compound, space group, system, theory, result
Ti2Nb3Ru5 intermetallic, "P4/mmm, tetragonal", -, HISS, density of states within about 0.2 eV of the Fermi level 0.453 states/eV per atom
Ba3ZrTi2O9, Amm2, at 3 GPa, evGW0@r2SCAN, calculated smallest direct gap 4.069 eV